DFT results

[HSE06] ordered Ba2As0.5P0.5 (P4/mmm): calculated bandgap energy = 0.00 eV
[r²SCAN] CuMgPdZr (F-43m), (110) surface plane, thickness t = 9.1 Å: nearest-neighbor distance averaged over all atoms = 2.676 Å, geometric slab thickness excluding atomic radii = 6.949 Å, smallest interatomic separation = 2.623 Å